Computed values

ScZr3MoTc7 [P3m1], spin-orbit: if heavy; r²SCAN; r2SCAN logarithmically averaged phonon energy ħω_log, with the spin-orbit coupling correction if any 13.4 meV; clean-limit λ_L (r2SCAN, SOC-corrected where applicable) 85 nm; superconducting coherence length in the clean limit 8 nm; relative width of the superconducting gap distribution on the Fermi surface in r2SCAN, with any spin-orbit coupling correction 35 %; λ⟨ω²⟩ (r2SCAN, with any SOC correction) 406 meV²
Ba5Hg2C [I4/mmm]; r²SCAN (remark: the magnetic order is undecided); magnetic moment per atom 0.00 μB/atom
Ba4Pt [R-3m]; r2SCAN+rVV10; heat of formation -0.39 eV per atom
Nb2MoO8 [P2_1]; r2SCAN+rVV10; modulus of rigidity 63 GPa; Young's modulus of elasticity 155 GPa
Ge(SeO3)2 [P-3]; r2SCAN+rVV10; heat of formation -1.07 eV per atom
ZnGa2SnP4 [I-4]; HSE06+D3; volume 20.8 Å³ per atom
KNiO2 [P-1], temperature: 300; Boltzmann equation in r2SCAN+U; mean relative phonon linewidth at room temperature (BTE, r2SCAN+U) 1.70 %; wave-like tunneling fraction of the lattice thermal conductivity at room temperature from the Boltzmann transport equation with r2SCAN+U 16.00 %
CaCuPt2O6 [Cmmm], temperature: 300; Boltzmann equation in PET-OMat, on a structure that the potential relaxed and DFT didn't (remark: without scattering by spins); lattice thermal conductivity along the b axis at room temperature from the Boltzmann transport equation with a machine-learning potential 16.39 W m⁻¹ K⁻¹; lattice thermal conductivity along [001] at room temperature obtained by solving the BTE with MLIP force constants 41.76 W m⁻¹ K⁻¹
VReB2 [I4_1md]; r²SCAN; mass density 11.44 g/cm³; decomposition energy (negative if stable) 30 meV/atom; atomisation energy per atom 6.78 eV per atom; total density of states (TDOS) at E_F 0.37 per eV per atom
Cu5AgBe4 [P4mm]; r²SCAN; mass density 7.26 g/cm³; decomposition energy (negative if stable) 57 meV/atom; atomisation energy per atom 3.79 eV per atom; total density of states (TDOS) at E_F 0.23 per eV per atom
Al2(CN2)3 [R-3c]; HSE06; calculated direct gap E_g^dir 4.20 eV
TaNbMoB6 [P-6m2]; r²SCAN; volume 9.1 Å³ per atom